formula & space group & case & method & remark & result & experimental value \\
\hline
Zn5SnSi & P4/mmm & - & DFT (PBEsol) & - & minimum optical phonon frequency ω$_{min}$ at the Γ point (imaginary modes negative) 20.75 cm-1 & - \\
Ti2PtAl3 & Cmmm & - & r²SCAN+SOC & - & mean atomic volume 15.3 Å^3/atom & - \\
BeCd$_{2}$STe$_{2}$ & #186 & - & DFT (PBEsol) & - & enthalpy of formation -0.42 eV atom⁻¹ & - \\
NaCuC$_{2}$ & #123 & -0.5% uniaxial strain along [100] & GW (G₀W₀@r²SCAN) & - & calculated band gap E$_{g}$ 2.02 eV & - \\
SrLaAg$_{2}$Ge$_{2}$ & #164 & - & vdW-DF-cx & doubtful: it relaxed to a cell whose proportions differ from the given one's by over 8% & near-Fermi-level density of states (DOS, window half-width ≈ 0.2 eV) 0.606 states/eV per atom & - \\
AgBC$_{4}$P$_{3}$N & #160 & - & r2SCAN meta-GGA & doubtful: two programs disagree under PBEsol & lattice constant c 10.27 Å & - \\
MgLuCu$_{3}$Ag & #160 & - & HSE06 hybrid DFT & - & mean atomic volume 16.7 Å^3/atom & - \\
K$_{2}$HgBr$_{4}$ & #12 & - & DFT (PBEsol) & - & enthalpy of formation -1.31 eV atom⁻¹ & K2HgBr4 (phase not stated): formation enthalpy = -963.6 kJ/mol \\